Computed values

Task: estimate the DFT-LDA result for a neutral Cu monovacancy (5-fold site) in Sr2AgCu3P4 (P-4m2) (30-atom supercell).
Answer: density of states N(E) averaged over approximately E_F ± 0.4 eV 0.371 states/eV per atom